Calculations on the (10-10) surface of TiPo (P63/mmc) (6.5 Å film) with HSE06 hybrid DFT yield a density of states within about 0.2 eV of the Fermi level of 0.302 states/eV per atom. With DFT-LDA, we obtain for the (010) surface of Ba3SnCl2 (Immm) (9.9 Å film) a density of states within about 0.2 eV of the Fermi level of 0.436 states/eV per atom.